First-principles data

Si(110) with adsorbed H covering the rest of the surface, band of the Si-H stretch of SiH bonded to Ge and two Si (one mode per cell) beside the reacting site before the step BH3(g) → BH2* + H* (at two bonded surface atoms (bare Ge and bare Ge)), cell area 1.3 nm²
functional: r2SCAN+rVV10
mean bond distance of the stretching bonds: 1.497 Å
Cartesian force constant of the bonded pair projected onto the bond axis: 15.6 eV/Å²

OH-terminated α-cristobalite SiO₂(101) with 4.9 single Si-OH groups per nm², band of the O-H stretch of weakly hydrogen-bonded OH bonded to Si (the lower in wavenumber of 2 such; one mode per cell) at the reacting site before the step Zr-O-H* + HfCl4 → Zr-O-HfCl3* + HCl (earlier: ZrCl4 binds at O-H and loses Cl as HCl, then H2O replaces the grafted group's Cl with OH, releasing HCl (three times)), cell area 1.6 nm²
functional: r2SCAN+rVV10
mean bond distance of the stretching bonds: 0.969 Å
Cartesian force constant of the bonded pair projected onto the bond axis: 46.9 eV/Å²
hydrogen-to-oxygen distance in the hydrogen bond: 2.30 Å

Ir(111) with no preadsorbed species, band of the Si-H stretch of SiH bonded to Cl and two Ir (one mode per cell) at the reacting site before the step SiH2Cl* → SiH2* + Cl* (earlier: SiH2Cl2 dissociates at its bond to Cl), cell area 1.0 nm²
functional: rev-vdW-DF2
remark: one H had left the Si atom beforehand, which the equation doesn't show
mean bond distance of the stretching bonds: 1.490 Å

amorphous InGaZnO₄ slab bearing 6.9 OH per square nanometer of surface, band of the O-H stretch of weakly hydrogen-bonded OH bonded to Ga and W (one mode per cell) at the reacting site after the step O-WF5* + H2O → O-WF4(OH)* + HF (earlier: WF6 binds at O-H and loses F as HF), cell area 1.2 nm²
functional: r2SCAN+rVV10
remark: one small patch, and a learned potential made the glass; the product may have lower forms
mean bond distance of the stretching bonds: 0.970 Å
Cartesian force constant of the bonded pair projected onto the bond axis: 45.7 eV/Å²
hydrogen-to-oxygen distance in the hydrogen bond: 2.27 Å